## In4PAs3 (R-3m, No. 166), (11-20) facet, 9.9 Å thick layer
DFT (LDA) results
electron work function: 4.78 eV

## Sn2S3 (R-3)
rev-vdW-DF2 results
conduction-band effective mass: 0.62 m_e